DFT results

Sc2CoGe2 (C2/m) by r²SCAN => net magnetization 0.00 μ_B/atom
La2Mg4CoPt (Amm2) by r²SCAN => average spin moment ms per Co site including the moments it induces 1.29 μ_B